Computed values

At the PBEsol level, PtPdAuGa in P4mm shows a formation energy of -0.42 eV/atom.
According to PET-OMat-S (machine-learned potential), cubic MoNi$_3$ in Pm$\bar{3}$n, cubic has a formation energy of -0.01 eV/atom.
At the r²SCAN level, tetragonal Ag$_5$Cl$_4$H in I4/mmm, tetragonal shows a formation energy of -0.40 eV/atom.
According to RPA@PBEsol, ZrVNi2Ge4 in P4mm (remark: doubtful: it includes the strain energy of another functional's geometry) has a formation energy of -0.41 eV/atom.
At the LAK level, tetragonal FeTaTi$_2$ in P4/mmm, tetragonal (remark: doubtful: it includes the strain energy of another functional's geometry) shows a formation energy of 0.06 eV/atom.
At the r2SCAN+SOC level, trigonal Al$_3$C$_2$P$_2$V in P$\bar{3}$m1, trigonal (remark: doubtful: it includes the strain energy of another functional's geometry) shows a formation energy of -0.22 eV/atom.
According to AM05, AuZn5 in Cmmm has a formation energy of -0.08 eV/atom.
At the r²SCAN level, B4NAsSb2 in P3m1 shows a formation energy of 0.54 eV/atom.
According to PET-OMat-S (machine-learned potential), cubic AlNiTi$_6$ in Pm$\bar{3}$, cubic has a formation energy of -0.21 eV/atom.
At the PET-OMat-S (machine-learned potential) level, CsZn2I5 in C2 shows a formation energy of -0.99 eV/atom.
According to PET-OMat-S (machine-learned potential), rhombohedral Ba$_4$CaTe$_5$ in R$\bar{3}$m, rhombohedral has a formation energy of -1.75 eV/atom.
According to PET-OMat-S (machine-learned potential), hexagonal Al$_6$CuRh in P$\bar{6}$m2, hexagonal has a formation energy of -0.29 eV/atom.
At the r²SCAN level, Pt5AuP in P4/mmm shows a formation energy of -0.19 eV/atom.
At the r²SCAN level, triclinic AsSc$_3$Te$_4$Zn in P1, triclinic shows a formation energy of -0.98 eV/atom.
At the PBEsol level, Ga3BN2As2 in Pm shows a formation energy of -0.17 eV/atom.
According to rev-vdW-DF2, rhombohedral PdPt$_3$S$_8$ in R$\bar{3}$m, rhombohedral has a formation energy of -0.42 eV/atom.
At the r²SCAN level, cubic NiTi$_3$ in Pm$\bar{3}$n, cubic shows a formation energy of -0.18 eV/atom.
According to PET-MAD-S 1.6 (machine-learned potential), ZrNb6Au in Amm2 has a formation energy of -0.08 eV/atom.
At the rMS-RPBEl level, SC16 GaAs in Pa-3 (remark: doubtful: it includes the strain energy of another functional's geometry) shows a formation energy of -0.20 eV/atom. Experimentally, GaAs (F-43m) has a formation enthalpy of -71 kJ/mol (298 K).
According to PET-OMAD-S (machine-learned potential), rhombohedral Al$_4$InP$_4$Sb in R3m, rhombohedral has a formation energy of -0.37 eV/atom.
According to r²SCAN, VGa2O4 in Imma has a formation energy of -2.15 eV/atom.
At the RPA@r2SCAN level, monoclinic N$_4$Sc$_2$SnZn in Pm, monoclinic (remark: doubtful: it includes the strain energy of another functional's geometry) shows a formation energy of -0.88 eV/atom.
According to r²SCAN, Ti2InSi in P4/mmm has a formation energy of -0.41 eV/atom.
According to HSE06, triclinic In$_2$MgSSeTe$_2$ in P1, triclinic (ordered P1 structure with 50% unlike-atom pairs) has a formation energy of -0.74 eV/atom.
At the HSE06 level, orthorhombic P$_5$Sc$_4$Ta in Immm, orthorhombic (remark: doubtful: it includes the strain energy of another functional's geometry) shows a formation energy of -1.48 eV/atom.
According to LDA, Re4Fe7RhSi4 in P-43m (remark: doubtful: it includes the strain energy of another functional's geometry) has a formation energy of -0.11 eV/atom.
At the HSE06 level, tetragonal Co$_3$Ni$_2$ in P4/mmm, tetragonal (remark: doubtful: it includes the strain energy of another functional's geometry) shows a formation energy of -0.08 eV/atom.
According to MACE-MPA-0 (machine-learned potential), orthorhombic GeRh$_7$ in Pmm2, orthorhombic has a formation energy of -0.09 eV/atom.
At the r2SCAN+rVV10 level, orthorhombic F$_5$FrKMn in Pmmm, orthorhombic shows a formation energy of -3.04 eV/atom.
At the HSE06+D3(BJ) level, orthorhombic C$_7$F$_9$N in Fdd2, orthorhombic (remark: doubtful: it includes the strain energy of another functional's geometry) shows a formation energy of -1.12 eV/atom.
At the HSE06 level, tetragonal Cd$_4$S$_2$SeTe in I$\bar{4}$2m, tetragonal shows a formation energy of -0.69 eV/atom.
At the WC level, trigonal CdHgMg$_2$Se$_4$ in P3m1, trigonal (remark: doubtful: it includes the strain energy of another functional's geometry) shows a formation energy of -0.79 eV/atom.